Formula, System, Theory, Remark, Log10 of the prefactor of desorption of the gaseous product in s⁻¹ (250 °C), Log10 of the rate constant of desorption of the gaseous product in s⁻¹ (250 °C)
amorphous SiO2 with 4.1 OH per nm², "reaction O-H* + Ru(EtCp)2 → O-Ru(EtCp)* + EtCpH (Ru(EtCp)2 = bis(ethylcyclopentadienyl)ruthenium) at a full inhibitor layer of CF3COOH (bound by CF3COOH + OH* → C2O2F3* + H2O; 3.4 per nm²), less one molecule per cell,, 1.45 nm² cell, gas at 10 Pa", transition-state theory on r2SCAN+rVV10, not checked against measurements; one patch of a glass that a learned potential made; the separated products may be too high; the slab has a lower form; with estimated vibrations, 20.5, 11.7